DFT results

Q: What does r²SCAN on r²SCAN+rVV10 geometries give for a free-standing (001) film of 6 cation layers cut from polar orthorhombic (Pca21) HfO2 (polar axis c, 1×2 cell, with 2 × (OH⁻ added on the positive face and H⁺ added on the negative face), doped with 1 Ba for Hf and 1 O vacancy per 52 Å² cell, dopants in the outermost cation layer at the polarization's positive face) (remark: the same calculation in r2SCAN+rVV10 missed its lab check; the doped film is only metastable with the dopants in the middle; includes a lasting rearrangement of the host with the dopants in the middle)?
A: The segregation energy from the film's middle (negative if favorable) is -2.461 eV per Ba.